When the reaction [C6H6N]* + GaCl3 → Cl* + [C6H6N]GaCl2 at a full inhibitor layer of aniline (bound by aniline + OH* → C6H6N* + H2O; 4.2 per nm²) on amorphous HfO2 surface with an OH density of 6.7 nm⁻² (at a gas pressure of 10 Pa, in a 1.19 nm² simulation cell) is calculated with transition-state theory on optB88-vdW//r2SCAN+rVV10 (remark: not checked against measurements; in the adsorbed product the ligand only bridges to the surface; one patch of a glass that a learned potential made; with estimated vibrations), the k_B T² d ln k_des/dT for the gaseous product at 250 °C is 1.14 eV and the log10 k in s⁻¹ for the product desorption step at 250 °C is 8.7. We ran transition-state theory on ωB97M-V//r2SCAN+rVV10 on the reaction O-H* + Mn(iPr-amd)2 → O-Mn(iPr-amd)* + HiPr-amd (Mn(iPr-amd)2 = bis(N,N'-diisopropylacetamidinato)manganese) on amorphous SiO2 surface with an OH density of 4.1 nm⁻² (at a gas pressure of 10 Pa, in a 1.45 nm² simulation cell) (remark: not checked against measurements; an upper limit; one patch of a glass that a learned potential made; the slab has a lower form) and found that its k_B T² d ln k_des/dT for the gaseous product at 250 °C is 1.79 eV and its log10 k in s⁻¹ for the product desorption step at 250 °C is 2.6. When the reaction MoH2(C5H5)* + H2 → MoH3* + CpH on hydroxylated monoclinic ZrO2(-111), with 4.5 bridging OH per nm², carrying the product of O-H* + MoCp2H2 → O-MoH2(C5H5)* + CpH (1.33 nm² cell, gas at 10 Pa) is calculated with transition-state theory on r2SCAN+rVV10 (remark: not checked against measurements), the k_B T² d ln k_des/dT for the gaseous product at 250 °C is 1.49 eV, the log10 of the prefactor of desorption of the gaseous product in s⁻¹ at 250 °C is 18.1 and the log10 k in s⁻¹ for the product desorption step at 250 °C is 3.8. We ran transition-state theory on optB88-vdW//r2SCAN+rVV10 on the reaction Ru(EtCp)* + H2 → RuH* + EtCpH on amorphous WO3 with 4.1 OH per nm² (a model of tungsten's native oxide), carrying the product of O-H* + Ru(EtCp)(NC4H4) → O-Ru(EtCp)* + pyrrole (at a gas pressure of 10 Pa, in a 1.46 nm² simulation cell) (remark: not checked against measurements; a structure isn't fully relaxed; one patch of a glass that a learned potential made; the reference surface relaxed to a lower form; with estimated vibrations) and found that its k_B T² d ln k_des/dT for the gaseous product at 250 °C is 3.26 eV and its log10 k in s⁻¹ for the product desorption step at 250 °C is -12.5. When the reaction CHO2* + H2 → HCOOH + H* at a full inhibitor layer of HCOOH (bound by HCOOH → CHO2* + ½ H2; 7.4 per nm²) on bare W(110) (1.48 nm² cell, gas at 10 Pa) is calculated with transition-state theory on optB88-vdW//r2SCAN+rVV10 (remark: r2SCAN+rVV10 missed its lab check on layers' densities and losses), the k_B T² d ln k_des/dT for the gaseous product at 250 °C is 1.05 eV and the log10 k in s⁻¹ for the product desorption step at 250 °C is 7.2. When the reaction MoO2Br* + H2 → MoHO2* + HBr on AlN(0001), with NH2 on three in four of the top Al atoms and NH3 on the rest, carrying the product of N-H* + MoO2Br2 → N-MoO2Br* + HBr (1.00 nm² cell, gas at 10 Pa) is calculated with transition-state theory on HSE06-D3(BJ)//r2SCAN+rVV10 (remark: not checked against measurements; the adsorbed by-product has given its proton to another atom; the polar slab has an unscreened field; the precursor's own reaction is doubtful; with estimated vibrations), the k_B T² d ln k_des/dT for the gaseous product at 250 °C is 0.36 eV and the log10 k in s⁻¹ for the product desorption step at 250 °C is 12.2. When the reaction O-H* + GaCl3 → O-GaCl2* + HCl on amorphous Al2O3 surface with an OH density of 7.2 nm⁻² (at a gas pressure of 10 Pa, in a 1.11 nm² simulation cell) is calculated with transition-state theory on HSE06-D3(BJ)//r2SCAN+rVV10 (remark: not checked against measurements; one patch of a glass that a learned potential made; other bonds change too; the slab has a lower form), the k_B T² d ln k_des/dT for the gaseous product at 250 °C is 0.29 eV and the log10 k in s⁻¹ for the product desorption step at 250 °C is 12.2. We ran transition-state theory on rev-vdW-DF2//r2SCAN+rVV10 on the reaction Ru(tmm)(CO)3 → Ru(tmm)(CO)2* + CO (Ru(tmm)(CO)3 = tricarbonyl(trimethylenemethane)ruthenium) on NH-covered TiN(111) with one group on every site that the next nitrogen layer would occupy (at a gas pressure of 10 Pa, in a 0.93 nm² simulation cell) (remark: not checked against measurements; a product has no bond to the surface, and might desorb) and found that its k_B T² d ln k_des/dT for the gaseous product at 250 °C is 0.09 eV and its log10 k in s⁻¹ for the product desorption step at 250 °C is 13.0.